Calculations on C₂₄H₂₈Ni₂ (P-1) with r2SCAN+rVV10 shifted to the HSE06 gap yield a refractive index at 589 nm in a direction 10° from the b axis of 1.82, an index of refraction at 46° to the a-axis for a wavelength of 589 nm of 1.83 and a n (λ = 589 nm, E at 41° to c) of 2.68.
With r2SCAN, we obtain for SrNiSi (P2₁3) a real part of the dielectric constant at a wavelength of 633 nm of 1.1 and an imaginary part of the dielectric function at 633 nm of 20.